Computed values

W<sub>3</sub>Mn<sub>3</sub>B (Fd-3m, No. 227) by GGA-PBE => net magnetic moment μ 0.26 Bohr magnetons per atom
CoNi<sub>2</sub>Cu<sub>2</sub> (R3m, No. 160), (0001) in-plane biaxial strain of -1.5% by r²SCAN => net magnetic moment μ 0.59 Bohr magnetons per atom